| crystal | space group | theory | smallest cell that fits Ge(001) within 2% [Å²] | strain at the best simple match to Ge(001) [%] |
|---|---|---|---|---|
| NiVTe2 | Pmna | r²SCAN | 241 | 5.9 |